First-principles data

## free-standing rutile (P42/mnm) TiO2(110) slab with 6 cation layers, 2×1 cell, bare, doped with 1 N for O and 1 F for O per 38 Å² cell, dopants in the outermost cation layer
one-shot HSE06 on r2SCAN+rVV10 orbitals and geometries results
remark: not checked against measurements
N dopant solution energy vs. HF and NH3 taken in and H2O expelled: 1.083 eV per N

## a free-standing (001) film of 6 cation layers cut from antipolar orthorhombic (Pbca) ZrO2, indexed on a 10.1 × 5.3 × 5.1 Å cell, bare, doped with 2 N for O and 1 O vacancy per 53 Å² cell, dopants in the outermost cation layer
r2SCAN on r2SCAN+rVV10 geometries results
remark: not checked against measurements; includes a lasting rearrangement of the host
dissolution energy of N from NH3 with formation of H2O: 2.529 eV per N
change in vacuum-level offset upon doping (face nearer the dopants minus far face): 0.32 eV

## free-standing (111) slab of monoclinic (P21/c) HfO2 with 6 cation layers, bare, doped with 2 N for O and 1 O vacancy per 49 Å² cell, dopants in the second cation layer
LDA on r2SCAN+rVV10 geometries results
remark: not checked against measurements; includes a lasting rearrangement of the host; includes a move of the O vacancy to the surface
dissolution energy of N from NH3 with formation of H2O: 2.911 eV per N
change in vacuum-level offset upon doping (face nearer the dopants minus far face): -0.69 eV